* CoIrHfSc (F-43m): MS-PBEl electronic DOS in a window of about ±0.2 eV centered on the Fermi energy 0.328 states/eV per atom, ⟨v_F⟩ 4.942 10⁵ m/s, spin polarization around the Fermi energy 63.89 %, largest local magnetic moment (spin contribution) 1.395 μ_B